We ran vdW-DF3-opt1 on Nb6MoRu in I4/mmm and found that its density of states within about 0.2 eV of the Fermi level is 0.659 states/eV per atom.

When the (1 0 0) Sc5SeS5 surface in C2/m, monoclinic (16.4 Å thin film) is calculated with HISS, the density of states within about 0.2 eV of the Fermi level is 0.260 states/eV per atom.

When YCuSi in P63/mmc is calculated with r²SCAN, the density of states within about 0.2 eV of the Fermi level is 0.422 states/eV per atom.

We ran OFR2 on Ca6Mg2N in Fm-3m, cubic and found that its density of states within about 0.2 eV of the Fermi level is 0.836 states/eV per atom.

When a slab cut parallel to the (10-10) plane of Mn2Ge (approximately 14 Å thick, with Fe on the outermost Mn sites) is calculated with GGA-PBEsol, the density of states within about 0.2 eV of the Fermi level is 1.019 states/eV per atom, the spin polarisation near the Fermi level is -22.31 % and the largest spin moment on one atom is 2.472 μB.

We ran GGA-PBEsol on a slab cut parallel to the (100) plane of PdAgF4 (~11 Å slab cut parallel to {110} of the tetragonal parent structure, with Br occupying the outermost F sites) and found that its density of states within about 0.2 eV of the Fermi level is 0.457 states/eV per atom.

We ran r2SCAN+rVV10 on the (100) surface of TaNi4Ga in C2/m (8.5 Å film) and found that its density of states within about 0.2 eV of the Fermi level is 0.615 states/eV per atom.

When the (10-10) Pd2NiAu surface in R-3m, rhombohedral (7.9 Å thin film) is calculated with GGA-PBEsol, the density of states within about 0.2 eV of the Fermi level is 1.290 states/eV per atom, the spin polarisation near the Fermi level is -63.32 % and the largest spin moment on one atom is 0.954 μB.

We ran r²SCAN on the (101) surface of MgScNi in P4/mmm (9.1 Å film) and found that its density of states within about 0.2 eV of the Fermi level is 0.714 states/eV per atom.

We ran r²SCAN on a slab cut parallel to the (10-10) plane of Sr2LaAg6 (~14 Å thick ({11-20} of the parent hexagonal lattice)) and found that its density of states within about 0.2 eV of the Fermi level is 0.525 states/eV per atom.

We ran GGA-PBEsol on the (1 1 0) NbRh2Al3 surface in P4/mmm, tetragonal (6.2 Å thin film) and found that its density of states within about 0.2 eV of the Fermi level is 0.742 states/eV per atom.

When the (1 0 0) Co2NiAl5 surface in I4mm, tetragonal (7.9 Å thin film) is calculated with r2SCAN+rVV10, the density of states within about 0.2 eV of the Fermi level is 0.497 states/eV per atom.

We ran HSE on the (101) surface of Ta2Ru3Al in P4/mmm (5.9 Å film) and found that its density of states within about 0.2 eV of the Fermi level is 0.507 states/eV per atom.

We ran LDA+SOC on a two-dimensional crystal of NbMoSe2Te2 in Cm, monoclinic (layer count 1) and found that its density of states within about 0.2 eV of the Fermi level is 0.764 states/eV per atom.

When the (11-20) PtPd surface in P-6m2, hexagonal (12.2 Å thin film) is calculated with HSE (remark: doubtful), the density of states within about 0.2 eV of the Fermi level is 1.092 states/eV per atom.

When the (001) surface of VO in P4/nmm (17.9 Å film) is calculated with WC, the density of states within about 0.2 eV of the Fermi level is 0.770 states/eV per atom.

When a slab cut parallel to the (100) plane of Zr2ZnAl (~11 Å slab cut parallel to {110} of the tetragonal parent structure, with In occupying the outermost Al sites) is calculated with r²SCAN, the density of states within about 0.2 eV of the Fermi level is 0.822 states/eV per atom.

When Pd5Au in Cmmm, orthorhombic is calculated with SG4, the density of states within about 0.2 eV of the Fermi level is 1.846 states/eV per atom.

When Sc2Ag2C in R-3m, rhombohedral is calculated with GGA-PBEsol, the density of states within about 0.2 eV of the Fermi level is 0.470 states/eV per atom, the shear modulus (Hill average) is 38.52 GPa, the Young's modulus (Hill average) is 101.9 GPa, the elastic constant C11 is 147.1 GPa, the elastic constant C12 is 68.11 GPa and the elastic constant C13 is 66.93 GPa.

We ran HSE on the (1 0 0) Hf2PdSi2 surface in C2/m, monoclinic (13.4 Å thin film) and found that its density of states within about 0.2 eV of the Fermi level is 0.323 states/eV per atom.

We ran r²SCAN on the (1 1 0) CaAgGa4 surface in C2/m, monoclinic (10.2 Å thin film) and found that its density of states within about 0.2 eV of the Fermi level is 0.366 states/eV per atom.

We ran DFT-LDA on the (11-20) Ti4ZnGeC2 surface in P-6m2, hexagonal (6.1 Å thin film) and found that its density of states within about 0.2 eV of the Fermi level is 0.750 states/eV per atom.

We ran HSE on the (311) surface of L12 NbRu3 in Pm-3m (5.8 Å film) and found that its density of states within about 0.2 eV of the Fermi level is 0.763 states/eV per atom.

When the (10-10) Zr3IrGa5 surface in P-62m, hexagonal (23.0 Å thin film) is calculated with r2SCAN+SOC, the density of states within about 0.2 eV of the Fermi level is 0.340 states/eV per atom.

We ran GGA-PBEsol on the (11-20) surface of Sc3S2 in R-3m (5.3 Å film) and found that its density of states within about 0.2 eV of the Fermi level is 1.046 states/eV per atom.

We ran HSE06+D3(BJ) on a sheet of TiSe2 in R-3m (3 layers) and found that its density of states within about 0.2 eV of the Fermi level is 0.109 states/eV per atom.

When the (1 0 0) SrPd2GaSn surface in P4/nmm, tetragonal (6.9 Å thin film) is calculated with GGA-PBEsol, the density of states within about 0.2 eV of the Fermi level is 0.633 states/eV per atom.

When the (0 1 0) Au3In2Sn surface in P2_1/m, monoclinic (5.8 Å thin film) is calculated with rev-vdW-DF2, the density of states within about 0.2 eV of the Fermi level is 0.379 states/eV per atom.

We ran HSE on the (1 1 0) Ag4SnSb surface in P4/mmm, tetragonal (7.8 Å thin film) and found that its density of states within about 0.2 eV of the Fermi level is 0.339 states/eV per atom.

We ran WC on the (100) surface of AuAg2 in Immm (5.7 Å film) (remark: doubtful) and found that its density of states within about 0.2 eV of the Fermi level is 0.370 states/eV per atom.

We ran HISS on a sheet of WSnS4 in Pmmn (1 layer) and found that its density of states within about 0.2 eV of the Fermi level is 0.180 states/eV per atom.

When IrSi in P2_1/c, monoclinic is calculated with rev-vdW-DF2, the density of states within about 0.2 eV of the Fermi level is 0.108 states/eV per atom.